Task: estimate the HSE06-D3(BJ)//r2SCAN+rVV10 with a CCSD(T) cluster correction result for the etch step (*Si)2CF2 + HF(g) → (*Si)CHF2 + *SiF (HF breaking the C-Si back bond; once the site has reacted with 1 F2; C in place of the reacting Si atom) on F-Si(100) surface (2×1, 1 F on each dimer atom) (computational cell spanning 1.18 nm² in the surface plane) (remark: r2SCAN+rVV10 missed its lab check on barriers).
Answer: activation energy from the adsorbed state 2.40 eV, saddle-point energy relative to the separated-reactant asymptote 2.17 eV, activation energy of the reverse reaction 3.35 eV and overall Ea (max. rise from any state to a later state) 2.40 eV

Task: estimate the rev-vdW-DF2//r2SCAN+rVV10 result for the etch step (*O)HfF3 + HF(g) → *OH + HfF4(g) (HF breaking the last Hf-O back bond; once the site has reacted with 2 HF; Hf in place of the reacting Si atom; the site also has a dative bond to *OH) on α-cristobalite SiO2(101) surface with 4.9 single silanols/nm² (computational cell spanning 1.63 nm² in the surface plane) (remark: r2SCAN+rVV10 missed its lab check on barriers; the reference surface relaxed to a lower form).
Answer: activation energy from the adsorbed state 0.59 eV, saddle-point energy relative to the separated-reactant asymptote -0.10 eV, E(TS) − E(adsorbed products) 0.55 eV and overall reaction barrier, taken as the greatest climb from any state to a later one on the energy profile including desorption 1.37 eV